Simulation summary

Compound	Symmetry	System	Functional	Remark	Surface energy [J/m2]
Sc$_{3}$Cu$_{3}$SiGe$_{2}$(10$\bar{1}$0) slab	P$\bar{6}$2m	d$_{slab}$ = 16.7 Å	PET-OMAD-S (machine-learned potential)	-	1.77
IrPtNi$_{2}$Al$_{4}$(100) slab	I4mm	d$_{slab}$ = 4.1 Å	r²SCAN	-	1.87
BaIrPdO$_{6}$(11$\bar{2}$0) slab	P312	d$_{slab}$ = 5.2 Å	GGA-PBEsol	-	0.90
LaAu2ZnGa	I-4m2	(100) surface, 4.3 Å film	HSE	doubtful: it includes the strain energy of another functional's geometry	1.09
SrCuAsF(101) slab	P4/nmm	d$_{slab}$ = 11.0 Å	GGA-PBEsol	-	0.75
NaF$_{3}$(11$\bar{2}$0) slab	R$\bar{3}$m	d$_{slab}$ = 5.6 Å	SevenNet-l3i5 (machine-learned potential)	-	0.27
Pd$_{4}$AuIn(010) slab	C2/m	d$_{slab}$ = 3.9 Å	r²SCAN+SOC	doubtful: it includes the strain energy of another functional's geometry	1.56
Ti$_{2}$PtNi$_{2}$(100) slab	P4/mbm	d$_{slab}$ = 13.4 Å	GGA-PBEsol	-	2.53